{"formula": "NdOBiS2", "sg": "P4/nmm", "xc": "MVS", "largest spin moment on one atom [μB]": 2.886}
{"formula": "Au2CuIn4 intermetallic", "sg": "C2/m, No. 12", "case": "P = 1 GPa", "xc": "r²SCAN", "remark": "doubtful", "lattice constant a [Å]": 12.54}
{"formula": "B2Al2NP3", "sg": "P3m1", "xc": "SevenNet-0 (machine-learned potential)", "bulk modulus [GPa]": 104}
{"formula": "In6Al2N3As5", "sg": "R3m, No. 160", "xc": "PBEsol", "theoretical band gap [eV]": 0.00}
{"formula": "zirconium tantalum niobium germanide (Zr2TaNbGe2)", "sg": "Immm, No. 71", "case": "-2.4% isotropic strain within the (001) plane", "xc": "PBEsol", "remark": "doubtful: the average over energy may be far from the value at the Fermi level itself, and can even change the other way", "density of states within about 0.2 eV of the Fermi level [states/eV per atom]": 0.434}
{"formula": "ordered Hf0.5Zr0.5B", "sg": "P4/mmm, No. 123", "xc": "r²SCAN", "lowest optical phonon at the zone centre (negative if imaginary) [cm⁻¹]": 145.5}
{"formula": "ScCsSe2O8", "sg": "P-3m1, No. 164", "xc": "GAM", "mean electron effective mass [m_e]": 0.67}
{"formula": "SbOBr", "sg": "P4/nmm, No. 129", "case": "+3% isotropic strain within the (001) plane", "xc": "HSE12", "theoretical band gap [eV]": 2.39}
{"formula": "MnCu3Te4", "sg": "P-43m", "xc": "mBEEF", "remark": "doubtful: it includes the strain energy of another functional's geometry", "formation energy [eV/atom]": -0.19}
{"formula": "indium palladium boride (In2Pd6B)", "sg": "Fm-3m, No. 225", "xc": "PET-MAD-S 1.6 (machine-learned potential)", "lowest optical phonon at the zone centre (negative if imaginary) [cm⁻¹]": 68.68}
{"formula": "In2Al6As7Sb", "sg": "P3m1", "xc": "PET-OMat-S (machine-learned potential)", "shear modulus (Hill average) [GPa]": 31.34, "Young's modulus (Hill average) [GPa]": 79.50, "elastic constant C11 [GPa]": 98.32, "elastic constant C12 [GPa]": 36.04, "elastic constant C13 [GPa]": 31.77, "elastic constant C33 [GPa]": 120.2}
{"formula": "C5FeSe5", "sg": "C2/c, No. 15", "case": "+2% isotropic strain within the (100) plane", "xc": "r²SCAN", "hole mass (harmonic mean over directions) [m_e]": 1.216}
{"formula": "Al2SbAsS6Se2", "sg": "P1, No. 1", "xc": "PBEsol", "remark": "doubtful", "hole mass (harmonic mean over directions) [m_e]": 1.002}
{"formula": "Ti4C2SnPb", "sg": "P2/m, No. 10", "xc": "PBEsol", "density of states within about 0.2 eV of the Fermi level [states/eV per atom]": 0.622}
{"formula": "strontium platinum silicide (Sr2Pt4Si3)", "sg": "I-4m2, No. 119", "case": "-1% isotropic strain within the (100) plane", "xc": "r²SCAN", "reflectance at 589 nm [%]": 47.12, "refractive index at 589 nm": 2.483, "extinction coefficient at 589 nm": 2.579, "refractive index at 193 nm": 1.442, "extinction coefficient at 193 nm": 1.606}
{"formula": "WFe2Ni intermetallic", "sg": "P4/mmm, No. 123", "case": "-1.6% isotropic strain within the (001) plane", "xc": "PBEsol", "strain normal to the (001) plane [%]": 1.933}